amorphous gallium zinc oxide with an atomic Ga:Zn ratio of 2:1, O atom (bonded to 2 Ga and 1 Zn; 2.38 Å from the defect) at interstitial H (charge -1; as a hydroxyl; nearest metals Ga at 2.4 Å, Ga at 2.6 Å, Ga at 2.8 Å, Ga at 2.9 Å and Ga at 3.1 Å) by r²SCAN (remark: such values missed their lab check; a learned potential made the glass; metals trap two of the electrons) → ¹⁷O quadrupole coupling constant (C_Q) 4.81 MHz, quadrupolar asymmetry 0.89
vanadium(III) nitride (space group P-6m2), indium interstitial migration by r²SCAN → Bader charge on In in the most stable configuration 1.40 e, local magnetic moment on In in the most stable configuration 0.02 μ_B, ΔV_rel (ground state) 27.1 Å^3, shortest In–N interatomic distance in the most stable configuration 2.17 Å, shortest In–V interatomic distance in the most stable configuration 2.50 Å
vacancy diffusion on the O sublattice along the (100) twin boundary of monoclinic HfO2, charge 0 by HSE (remark: the same calculation in r2SCAN missed its lab check; not relaxed in its magnetic state) → segregation energy referenced to the identical defect in bulk HfO2 (negative values favor segregation) 0.01 eV
reaction Ti(N(CH3)2)2Cl2* → Ti(N(CH3)2)2Cl* + Cl* on Si-terminated C54-TiSi2(111) precovered with 17.6 Ti per nm², 1.36 nm² cell by RPBE//rev-vdW-DF2 (remark: the program warned about an electronic state; an adsorbed state may be short-lived; it may split as it lands) → transition-state energy relative to the adsorbed reactant 0.11 eV
clean Ge(001)-(2×1) under −3.0% biaxial strain, neutral B atom on Ge's site, 1.20 nm² cell by HSE06-D3(BJ)//r²SCAN+rVV10 (remark: r2SCAN+rVV10 missed its lab check; includes a rearrangement of the surface) → E(layer 2) − E(layer 9) 0.10 eV
the reaction Si2Cl6* → 2 SiCl3* on Ni-terminated δ-Ni2Si(100) (axes b < a < c) precovered with 13.4 Si per nm², 1.05 nm² cell by harmonic transition-state theory on optB88-vdW//rev-vdW-DF2 (remark: the same calculation in rev-vdW-DF2 missed its lab check on clean surfaces' barriers; a lower path, on which other bonds change too, may exist; only an estimate, as no saddle converged) → log10(k_1/s⁻¹), forward step, T = 200 °C 4.7, log10(k_1/s⁻¹), forward step, T = 300 °C 6.1, log10(k_1/s⁻¹), forward step, T = 400 °C 7.1, log10 of the reactive uptake coefficient per gas-surface collision at T = 300 °C -4.6
amorphous In-Ga-Zn-O (In:Ga:Zn = 2:3:1), O atom (bonded to 1 In and 2 Ga; 3.74 Å from the defect) at an O vacancy holding two H (charge 0; as two H on metals; the missing O was bonded to 2 In and 2 Ga; nearest metals Ga at 2.2 Å, In at 2.3 Å, In at 2.4 Å, Ga at 2.5 Å and In at 3.4 Å) by r²SCAN (remark: not checked against measurements; a learned potential made the glass; with the core hole its sign may differ) → initial-state chemical shift of the O 1s binding energy from its mean in the defect-free film -0.81 eV, initial-state O 1s core-level binding energy shift relative to the same atom in the defect-free structure -0.18 eV
hafnium zirconate (space group Pc), Al_Zr–W_Hf complex, polar orthorhombic phase, Hf and Zr in alternate (001) planes, charge +2, spin 1/2, about C1 symmetry, nucleus: O with 1 Al at 1.99 Å, 1 Zr at 2.06 Å and 1 Hf at 2.16 Å, 2.35 Å from the atom with the most spin by HSE → isotropic ¹⁷O HFCC -38.2 MHz, ¹⁷O anisotropic hfi parameter (A∥ − a)/2 -30.8 MHz, ¹⁷O nuclear quadrupole coupling e²Qq/h -2.20 MHz, η_EFG 0.56, Voronoi spin population of the atom 0.184 electrons, spin-up minus spin-down s occupation in the atom's PAW sphere 0.006 electrons
hexagonal lanthanum sesquioxide (space group P-3m1), Y_La–V_O complex, charge -2, on the O site with 6 La at 2.73 Å, atom: O with 1 Y at 2.35 Å and 3 La at 2.36 to 2.50 Å, 2.3 Å from the defect by PBEsol ΔSCF on r²SCAN geometries (remark: such values missed their lab check; less sure, as charge may have moved towards the hole) → O 1s core-level shift relative to the same site in the perfect crystal -0.35 eV, O 1s core-level binding energy shift relative to the average over O sites in the perfect crystal -0.22 eV
reaction Co(tmeda)Cl2* → Co(CH3N(CH3)CH2CHN(CH3)CH3)Cl2* + H* on Co/Si-terminated CoSi2(110), tmeda: tetramethylethylenediamine by harmonic transition-state theory on optB88-vdW//rev-vdW-DF2 (remark: the same calculation in rev-vdW-DF2 missed its lab check on barriers; a much lower path may exist; further bonds break past the saddle) → log10(k_1/s⁻¹), forward step, T = 200 °C 4.4, log10(k_1/s⁻¹), forward step, T = 300 °C 6.2, log10(k_1/s⁻¹), forward step, T = 400 °C 7.5, common logarithm of the rate constant of the back reaction in s⁻¹ per site, at 300 °C and unit coverages 6.8, log10 of the reactive uptake coefficient per gas-surface collision at T = 300 °C 0.0
dissociation of adsorbed Si(CH3)3(N(C(CH3)(NCH3))(CH3)) into adsorbed Me-amd and adsorbed Si(CH3)3 on Ni(111), Me-amd: N,N'-dimethylacetamidinate by RPBE//rev-vdW-DF2 (remark: not checked against measurements) → energy of reaction with all species adsorbed separately -0.97 eV
B on Si's site with added H near the interface of pseudomorphic Si0.75Ge0.25 on Si(001), 0.7 Å into the Si from interface 1 by HSE (remark: one site in one model; the passivant doesn't stay bonded at the defect) → net magnetic moment (spin only) in charge state -1 1 μ_B, highest Hirshfeld atomic spin density, on H, q = -1 0.16 μ_B
Al(C2H5)3 on RuAl(100) with Al termination and an Cl precoverage of 5.6 per nm², 1.07 nm² cell by r²SCAN+rVV10//rev-vdW-DF2 (remark: the same calculation in rev-vdW-DF2 missed its lab check on clean surfaces; the search may have missed a lower arrangement of the layer; it binds differently on the clean surface) → weakening of adsorption relative to the clean surface (positive if weaker) -0.08 eV
Ni diffusion along the (10-12)[1-210] symmetric tilt grain boundary in hcp Ru by r²SCAN (remark: this method missed its lab check; may depend on the cell's width) → activation energy in the easiest direction minus the bulk value -0.90 eV, E_a,gb(min) − E_a,bulk + ΔE_seg -1.46 eV
the reactant complex of the gas-phase protolysis PtF6 + HBr → PtBrF5 + HF, triplet by ωB97X-D3(BJ) → d(Pt–F) for the bond broken by the reaction 2.01 Å, Pt-F Mayer bond order (bond broken by the reaction) 0.43, d(H–Br) for the bond broken by the reaction 1.43 Å, H-Br Mayer bond order (bond broken by the reaction) 0.95, distance between the Pt and Br atoms that become bonded in the reaction 3.45 Å, Mayer bond order (MBO) of the Pt–Br bond created during the reaction 0.02
gas-phase reaction Cu(acac)(PF3) → Cu(acac) + PF3, acac: acetylacetonato by a collision-limit estimate on ωB97M-V//PBE0-D3(BJ) (remark: not checked against measurements) → log10 of the upper-bound first-order rate constant (s⁻¹) in the high-pressure limit at 200 °C 4.2, log10 of the upper-bound first-order rate constant (s⁻¹) in the high-pressure limit at 300 °C 6.6, log10 of the upper-bound first-order rate constant (s⁻¹) in the high-pressure limit at 400 °C 8.4
SiH2Cl2* scission to SiHCl2* + H* on Si-terminated IrSi (011) (axis convention b < a < c) precovered by 5.1 F nm⁻², 1.57 nm² cell by r²SCAN+rVV10//rev-vdW-DF2 (remark: not checked against measurements; it may split as it lands) → energy of reaction with all species adsorbed separately -1.64 eV
amorphous InGaZnO4 generated with a cooling rate of 3 K/ps, O atom (bonded to 2 In, 1 Ga and 1 Zn; 3.35 Å from the defect) at an O vacancy holding one H (charge -1; as H on metal; the missing O was bonded to 1 In, 1 Ga and 2 Zn; nearest metals Zn at 1.3 Å, Ga at 1.9 Å, Zn at 1.9 Å, In at 2.6 Å and Ga at 3.2 Å) by LAK on r²SCAN geometries (remark: such values missed their lab check; a learned potential made the glass; it may ionize in a larger cell; metals trap two of the electrons, and in HSE06 such forms are almost never as stable as charge +1) → ¹⁷O quadrupole coupling constant (C_Q) 4.80 MHz
elementary step SiH2Cl2* → SiHCl2* + H* on the Ni/Si-terminated NiSi(111) surface precovered by 1.9 Me-amd nm⁻², 1.54 nm² cell, Me-amd: N,N'-dimethylacetamidinate by rev-vdW-DF2 (remark: the barrier may be too high, as the path starts above the reactants' lowest state; the layer rearranges into a higher form than its reference, and a lower one may exist; the search may have missed a lower arrangement of the layer; the saddle is mainly another motion than the bond's breaking) → silicon-hydrogen distance in the activated complex (bond being broken) 1.52 Å, transition-state imaginary-mode wavenumber with immobile slab atoms, sign dropped 62 1/cm, net Bader charge on the adsorbate in the activated complex -0.23 e, ΔZPE‡ (forward) -0.04 eV
aluminium nitride, C_N–Zr_Al complex, charge +1, spin 1/2, about C3v symmetry, nucleus: Al with 4 N at 1.89 to 1.90 Å, 2.87 Å from the atom with the most spin by DD-PBE0 on HSE06 geometries (remark: the isotropic part lacks core polarization) → ²⁷Al isotropic hyperfine coupling constant 6.54 MHz, ²⁷Al anisotropic hyperfine constant b (A∥ = a + 2b) 0.34 MHz
tungsten monocarbide (space group P-6m2), point defect F_i, under 1 bar of F2, if no compound forms by r²SCAN (remark: not checked against measurements) → log10 of the fluorine solubility (atoms per host atom) at 100 °C -37.1, log10 of the fluorine solubility (atoms per host atom) at 400 °C -22.9, log10 of the fluorine solubility (atoms per host atom) at 800 °C -16.3
α-quartz SiO2(0001) with 9.7 F per nm², after replacing 0.7 O per nm² by 2 F each, 1.44 nm² cell by r²SCAN+rVV10 → vacuum-level shift ΔE_vac from the unmodified surface, with the slab-interior potential as reference 0.01 eV
zincblende SiGe, P_Ge–P_Si complex, an ordered alloy, charge 0, C3v symmetry, local vibrational mode: the only one, 2-fold degenerate by r²SCAN → fraction of the mode's kinetic energy on the defect P atom nearest to Si 0.49, squared amplitude of the normalized mass-weighted eigenvector on a Si atom 2.25 Å from the defect P, largest of 3 such values 0.16, mode KE fraction on one Si at 2.25 Å from defect P (2nd highest of 3 values) 0.16, fraction of the mode's kinetic energy on a Si atom 2.25 Å from the defect's P atom (3rd largest fraction among 3 such atoms) 0.16
amorphous In-Ga-Zn-O (In:Ga:Zn = 10:1:1), O atom (bonded to 3 In and 1 Ga at 2.01 to 2.38 Å), defect-free, quenched sample 7 by HSE06 on r²SCAN geometries (remark: such values missed their lab check; a learned potential made the glass) → ¹⁷O quadrupole coupling constant (C_Q) -2.90 MHz